{"compound": "Mg2AuAg", "space_group": "Fm-3m, #225", "method": "r2SCAN meta-GGA", "atomic volume [A^3/atom]": 17.6}
{"compound": "HfCuAl", "space_group": "P4/nmm, #129", "method": "HSE06 hybrid DFT", "remark": "without LO-TO splitting", "highest Γ-point phonon frequency [cm^-1]": 341}
{"compound": "TiPdPtGa", "space_group": "F-43m, #216", "system": "on the lattice of TiPdNiGa", "method": "MACE-MPA-0 (machine-learned potential)", "lowest ω_opt(Γ) (< 0 if imaginary) [cm^-1]": 120.4}
{"compound": "Co2SnGe2", "space_group": "P-3m1, #164", "method": "SCAN", "DOS within ~0.2 eV of E_F [states/eV per atom]": 0.486}
{"compound": "TiPt5P", "space_group": "P4/mmm, #123", "method": "mBEEF", "heat of formation [eV/atom]": -0.77}
{"compound": "Co2Pt2CuAl", "space_group": "P4mm, #99", "method": "GGA-PBEsol", "B_0 [GPa]": 209}
{"compound": "BaIn2Sb", "space_group": "P4mm, #99", "method": "GGA-PBEsol", "heat of formation [eV/atom]": -0.52}
{"compound": "CuGePS", "space_group": "R3m, #160", "method": "PET-OMAD-S (machine-learned potential)", "lowest ω_opt(Γ) (< 0 if imaginary) [cm^-1]": 66.37}